According to HSE06 hybrid DFT, rhombohedral Au$_2$Ba$_3$PtSb$_3$ (space group R32) has a theoretical band gap of 0.0 eV.
At the MGGAC level, orthorhombic MoSi$_2$V (space group Pmm2) (lattice parameters set to TiMoSi$_2$ values) shows a density of states within about 0.2 eV of the Fermi level of 0.690 states/eV per atom and a mean Fermi velocity of 4.392 10⁵ m/s.
According to PET-MAD-S 1.6 (machine-learned potential), Sn2PbSi (space group P3m1) (remark: without LO-TO splitting) has a highest zone-center phonon of 427 cm⁻¹.
According to SevenNet-l3i5 (machine-learned potential), rhombohedral Fe$_7$Ni (space group R-3m) has a lowest optical phonon at the zone centre (negative if imaginary) of 119.7 cm⁻¹.